Computed values

r2SCAN predicts that Sc₄HfTiNb₂Ge₄ (No. 121) has a ΔE_f of -0.75 eV/atom.
TM predicts that a neutral Zr-on-Pd antisite (site 5 of 5) in ZrPd14Au (P4/mmm) (32-atom cell, from the pure elements) (remark: doubtful: it includes the strain energy of another functional's geometry) has a defect formation enthalpy ΔH_f of -2.79 eV.
HSE12s gives Ta₄Co₅Sb₅ (No. 82) a theoretical width of the largest electronic gap close to E_F of 1.334 eV and a theoretical E_gap (HOMO-LUMO) of 1.334 eV.
PBEsol gives K₄Ba₄Hg₄BiSb₃ (No. 215) a birefringence (n_e − n_o) of 0.000.
PET-OMat-S (machine-learned potential) predicts that the (10-10) surface of ZrRhAs (P-62m) (22.9 Å film) has an E_surf of 1.71 J/m2.
PBEsol gives P incorporated on the O sublattice (site 1 of 4) in La₃ScO₆ (No. 36) (substitution level 1/24) a substitutional energy of 6.89 eV.
HSE06 gives the (010) surface of HfMoSb₄ (No. 8) (5.4 Å thick film) a theoretical band gap of 0.00 eV.
HSEsol gives the (100) surface of V2WCr3 (Cmmm) (6.2 Å film) (remark: doubtful: it includes the strain energy of another functional's geometry) an E_surf of 3.87 J/m2.
HSE06 predicts that a film with its surfaces parallel to the (010) planes of IrAsTe (thickness ≈ 12 Å, Se substituted for the outermost Te) has an ionization energy of 5.75 eV.
r2SCAN gives Au incorporated on the Pd sublattice in Ti₂PtPd (No. 65) (substitution level 1/8) an a-axis length of 5.631 Å, a b-axis length of 7.736 Å, a c-axis lattice parameter of 2.817 Å, an average distance from the dopant site to its 12 nearest neighbors of 2.809 Å and a relative change in volume per atom of 0.445 %.
r2SCAN gives the (110) surface of Nb₂W₆Mo₃ (No. 12) (4.4 Å thick film) an average distance from each atom to its closest neighbor of 2.542 Å, a distance between the top and bottom atomic planes of the slab of 3.627 Å and a shortest interatomic contact of 2.505 Å.
PBEsol+DMFT predicts that Fe₂Co₃NiPd₂ (No. 2) has a theoretical band gap of 0.00 eV.
r2SCAN gives the (100) surface of ZrFeNiSi₂ (No. 119) (7.4 Å thick film) a work function of 4.46 eV.
HSE06 predicts that TiRuAgAl (No. 119) has a DOS near E_F (about ±0.4 eV) of 0.462 states/eV per atom.
HSE12 predicts that the (0001) surface of CaAu₃Zn₃ (No. 176) (10.5 Å thick film) has a work function of 3.19 eV.
HSE06 predicts that a neutral Br-site vacancy (site 1 of 2) in InTaOBr₄ (No. 1) (28-atom supercell, elemental reference states) (remark: doubtful: it includes the strain energy of another functional's geometry) has a defect formation enthalpy ΔH_f of 2.39 eV.